DFT results

compound, case, method, remark, "adsorption energy, negative when adsorption is favourable [eV]"
Nb(OEt)5 adsorbed on α-cristobalite SiO2(101) with 4.9 single silanols per nm², associative (non-dissociative) adsorption at 0.61 nm⁻², r²SCAN+rVV10, "this method missed its lab check; counts from the monomer, though the vapour can be largely dimers", -1.53
"amorphous Al2O3 bearing 7.2 OH per nm², with adsorbed CF", associative (non-dissociative) adsorption at 0.90 nm⁻², HSE06-D3//r²SCAN+rVV10, "not checked against measurements; one small patch, and a learned potential made the glass; the surface is metastable, as it has a lower form; at best metastable, as a reacted form is lower in r2SCAN+rVV10; a bond of the surface opens", -1.70
"RuCpEt(CO)2 adsorbed on hydroxylated monoclinic HfO2(-111), with 2.3 terminal OH and 2.3 bridging OH per nm²", associative (non-dissociative) adsorption at 0.76 nm⁻², ωB97M-V//r²SCAN+rVV10, not checked against measurements, -1.24
SiCl2 on a Si(100)-(2×1) slab whose dimer atoms each carry one H, associative (non-dissociative) adsorption at 0.85 nm⁻², RPBE-D3//r²SCAN+rVV10, "not checked against measurements; at best metastable, as a reacted form is lower in r2SCAN+rVV10", -0.49